CrTa₃, (110)-cut slab, approximately 9 Å thick by optPBE-vdW => WF 4.77 eV
GaPd₂Y, (100)-cut slab, thickness ≈ 7 Å, In substituted for the outermost Ga by r2SCAN meta-GGA => WF 4.35 eV
rhombohedral NiPtCoFe(112̄0) [#160], 6.5 Å slab by HSE06 hybrid DFT (remark: doubtful: the k-mesh, or the interpolation on it, may be too coarse) => WF 4.38 eV
FeSr₂BaO₅, (010)-cut slab, ca. 12 Å thick, in the ordered crystal's own setting by HSE06 hybrid DFT (remark: doubtful) => WF 4.48 eV